A neutral Fe-on-Al antisite (next to 10 Fe) in Fe10GaAl5 (C2) (32-atom cell, from the pure elements) was studied in DFT-r2SCAN (remark: doubtful: the cells may differ in a second way, such as a distortion that only some of them made, so their differences needn't come from the stated change), where its formation energy equals 0.55 eV.
A neutral chlorine-site vacancy (site 2 of 3) in a sheet of Nb₃TeCl₇ (33-atom cell) was studied in DFT-PBEsol, where its computed largest spacing between adjacent energy levels near the Fermi level equals 0.605 eV and its computed energy gap between occupied and unoccupied states equals 0.032 eV.
Hf substituting for Sc (14-fold site) in Sc3Rh4Zn (R-3m) (1 in 12) was studied in DFT-r2SCAN, where its energy of substitution equals -0.09 eV.
Within DFT-r2SCAN, a neutral gallium-on-lanthanum antisite defect (14-fold site) in La₅Ga₂Sn (I4/mcm) (32-atom cell, from the pure elements) is found to have a formation energy of 0.59 eV.
RbTlIn₂Cl₄ (P2/m) was studied in DFT-r2SCAN, where its computed largest spacing between adjacent energy levels near the Fermi level equals 2.447 eV and its computed energy gap between occupied and unoccupied states equals 2.447 eV.
The (110) surface of CoPdNi2 (P4/mmm) (3.6 Å film) was studied in DFT-HSE06 (remark: doubtful: it includes the strain energy of another functional's geometry), where its surface energy γ equals 1.26 J/m2.
the (100) ScPd₇Ga₂ surface (I4/mmm) (4.0 Å film) was studied in vdW-DF (remark: doubtful: it includes the strain energy of another functional's geometry), where its surface energy γ equals 1.25 J/m2.
A (101) slab of TiAg (about 14 Å thick) was studied in DFT-HSE06, where its density of electronic states g(E) within roughly 0.2 eV on either side of the Fermi level equals 0.421 states/eV per atom.
The (001) surface of Ni2HfSi (Pmma) (6.0 Å film) was studied in SevenNet-l3i5 (machine-learned potential), where its surface energy γ equals 2.23 J/m2.
A neutral Cl vacancy in Cs2NaYCl6 (Fm-3m) (30-atom cell, from the pure elements) was studied in DFT (LDA) (remark: doubtful: it includes the strain energy of another functional's geometry), where its formation energy equals 4.91 eV.
Within DFT-PBEsol, tantalum monoboride (TaB) (Cmcm) is found to have a density of electronic states g(E) within roughly 0.4 eV on either side of the Fermi level of 0.209 states/eV per atom.
Within DFT-HSE06, the (112̄0) UPt surface (R3̄m) (4.3 Å film) (remark: doubtful: it includes the strain energy of another functional's geometry) is found to have a surface energy γ of 1.22 J/m2.